First-principles data

TiSrN2 (R-3m, No. 166) | PET-OMAD-S (machine-learned potential) | lowest zone-center optical phonon frequency (negative if imaginary): -103.1 cm^-1
PoO2 (Fm-3m, No. 225), (001) biaxial strain, ε = +1% | DFT (PBEsol) | lowest zone-center optical phonon frequency (negative if imaginary): 110.2 cm^-1
VRuP (F-43m) | DFT (r2SCAN) | lowest zone-center optical phonon frequency (negative if imaginary): 257.0 cm^-1 | mean high-frequency relative permittivity: 24.57 | lattice thermal conductivity (κ_xx + κ_yy + κ_zz)/3 at 300 K: 44.79 W/mK | average κ_L at 300 K (isotopically pure): 48.52 W/mK | long-wavelength refractive index n_∞ averaged over polarisation directions: 4.957 | birefringence n_∥ − n_⊥ relative to the optic axis: 0.000
AlTl2AgF6 (Fm-3m, No. 225) | hybrid DFT (HSE06) | lowest zone-center optical phonon frequency (negative if imaginary): 30.48 cm^-1
WBaAs3 (C2/m, No. 12), at a pressure of 1.5 GPa | DFT (r2SCAN) | lowest zone-center optical phonon frequency (negative if imaginary): 51.92 cm^-1
PtS (R3m, No. 160) | SevenNet-0 (machine-learned potential) | lowest zone-center optical phonon frequency (negative if imaginary): -45.30 cm^-1
AlPd2HfSr (I-4m2, No. 119) | hybrid DFT (HSE06) | lowest zone-center optical phonon frequency (negative if imaginary): 96.88 cm^-1
Sn2TiC3 (P6_3mc, No. 186) | DFT (r2SCAN) | lowest zone-center optical phonon frequency (negative if imaginary): 46.84 cm^-1 | lattice thermal conductivity (κ_xx + κ_yy + κ_zz)/3 at 300 K: 77.68 W/mK | lattice thermal conductivity perpendicular to the c axis at 300 K: 96.39 W/mK | κ_L,c(300 K): 40.25 W/mK | average κ_L at 300 K (isotopically pure): 104.3 W/mK
Zn5MgO6 (P-3m1, No. 164), [0001] axis strained uniaxially by -0.5% | DFT (r2SCAN) | lowest zone-center optical phonon frequency (negative if imaginary): 69.20 cm^-1 | mean high-frequency relative permittivity: 4.390 | long-wavelength refractive index n_∞ averaged over polarisation directions: 2.095
HgZn2LaSi (I4mm, No. 107) | DFT (r2SCAN) | lowest zone-center optical phonon frequency (negative if imaginary): 61.80 cm^-1
3R-WS2 (R3m), +6.75% shear strain between [11-20] and [0001] | GFN1-xTB (tight binding) (remark: doubtful: it relaxed to a cell whose proportions differ from the given one's by over 8%) | lowest zone-center optical phonon frequency (negative if imaginary): 308.6 cm^-1
ReO3-type WO3, (111) biaxial strain, ε = +3.6% | DFT (PBEsol) | lowest zone-center optical phonon frequency (negative if imaginary): -331.6 cm^-1
Pb2Na2Se3 (C2/m, No. 12) | PET-OMat-S (machine-learned potential) | lowest zone-center optical phonon frequency (negative if imaginary): 38.60 cm^-1
L12 Cu3Ag (Pm-3m, No. 221), at the lattice parameters of PdCu3 | DFT (PBEsol) | lowest zone-center optical phonon frequency (negative if imaginary): 146.8 cm^-1
PdMg2 (I4/mmm, No. 139) | optB86b-vdW | lowest zone-center optical phonon frequency (negative if imaginary): 168.3 cm^-1
Cu4LiNb (F-43m, No. 216) | PET-OMat-S (machine-learned potential) | lowest zone-center optical phonon frequency (negative if imaginary): 73.98 cm^-1
4H-SnS2, strained +1.5% in shear between [1-100] and [11-20] | r2SCAN+D3(BJ) | lowest zone-center optical phonon frequency (negative if imaginary): 25.97 cm^-1
ordered Sn0.5Ge0.5Se2 (C2/m, No. 12), (100) biaxial strain, ε = +1.5% | PET-OMAD-S+D3(BJ) (machine-learned potential) (remark: doubtful: it relaxed to a cell whose proportions differ from the given one's by over 8%) | lowest zone-center optical phonon frequency (negative if imaginary): 64.38 cm^-1
Ni3Fe3Sb2As (P-6, No. 174) | DFT (r2SCAN) (remark: not the ground state) | lowest zone-center optical phonon frequency (negative if imaginary): 69.05 cm^-1
Ti3Ir2ZnGa2Al (Amm2) | SevenNet-0 (machine-learned potential) | lowest zone-center optical phonon frequency (negative if imaginary): 53.00 cm^-1
CaCu2Sn2 (C2/m), -1% uniaxial strain along [001] | DFT (PBEsol) | lowest zone-center optical phonon frequency (negative if imaginary): 96.38 cm^-1
AuPdBa2P2 (P-6m2, No. 187), at a pressure of 6 GPa | DFT (PBEsol) | lowest zone-center optical phonon frequency (negative if imaginary): 72.67 cm^-1
Co2YSi2 (I4/mmm, No. 139) | DFT (r2SCAN) | lowest zone-center optical phonon frequency (negative if imaginary): 177.0 cm^-1
Na2TiO3 (C2/c) | r2SCAN+D3(BJ) | lowest zone-center optical phonon frequency (negative if imaginary): 153.7 cm^-1 | mean high-frequency relative permittivity: 3.072 | long-wavelength refractive index n_∞ averaged over polarisation directions: 1.753